With r²SCAN+rVV10, we obtain for a shorted capacitor of tetragonal (P4mm) PbTiO3 (001) between Pt(001) electrodes (13 cation planes thick, ending in PbO, fcc Pt strained to fit the film, abrupt single-domain model, planes counted from the interface that the polarization points away from) (remark: not checked against measurements) an out-of-plane polar displacement of cations relative to anions in cation layer 13 of 0.46 Å.